Simulation summary

Q: What does r²SCAN+rVV10 give for (benzene)(1,3-cyclohexadiene)ruthenium adsorbed on hydroxylated monoclinic ZrO2(-111), with 4.5 bridging OH per nm² (adsorbed as the whole molecule, 0.75 per square nanometre)?
A: The shortest bond from adsorbate H to surface Zr is 2.44 Å and the largest change in Ru-C bond length on adsorption is 0.044 Å.